Calculated properties

GdCaO₂ (R-3m), helium interstitial defect / r2SCAN meta-GGA / single-atom helium binding energy in the host -1.75 eV / V(host + one He atom) − V(host) 7.3 Å³ / ΔM_tot of the cell on adding one He atom 0.08 μ_B
Zr₃MgN (Pm-3m), helium interstitial defect / r2SCAN meta-GGA / single-atom helium binding energy in the host -2.97 eV / V(host + one He atom) − V(host) 5.2 Å³ / ΔM_tot of the cell on adding one He atom 0.00 μ_B
V₄Ta₁₁ (P4₂/mnm), helium interstitial defect / r2SCAN meta-GGA / single-atom helium binding energy in the host -3.29 eV / V(host + one He atom) − V(host) 5.4 Å³ / ΔM_tot of the cell on adding one He atom 0.00 μ_B